Al(C₂H₅)₂ adsorbed on Al/Cu-terminated θ-CuAl₂ (101) slab by optB88-vdW//rev-vdW-DF2 (remark: the same calculation in rev-vdW-DF2 missed its lab check) -> formation energy w.r.t. Al(s) + CH₄(g) + H₂(g) 1.76 eV
SiH₃SiH₂(ads) on Si-precovered Mo(321) with an Si areal density of 5.4 × 10^14 cm⁻², slab cell with a surface area of 1.11 nm² by RPBE//rev-vdW-DF2 (remark: the same calculation in rev-vdW-DF2 missed its lab check on clean surfaces; a bond is so stretched that an adsorbate may be little more than its pieces) -> reaction energy of formation from gaseous SiH₄ and gaseous H₂ -1.87 eV
an O vacancy near the interface of HfO2/SiO2 on Si(001) (model 2), 2.8 Å into the amorphous SiO2 from interface 3, the second interface of SiO2 with HfO2, at a site bonded to 2 Si, Fermi level at the VBM of Si, against O2 molecules by HISS (remark: one site in one model; not checked against measurements) -> formation energy of the 0 charge state 5.96 eV
interstitial H near the HfO₂/Ge(001) interface, 0.5 Å into the Ge from interface 2, the lower (001) face of Ge against HfO2, bonded to 1 O at charge +1, bonded to 1 O at charge -1, Fermi level at the VBM of Ge, against H2 molecules by HISS (remark: one site in one model; not checked against measurements) -> formation energy of the 0 charge state 1.93 eV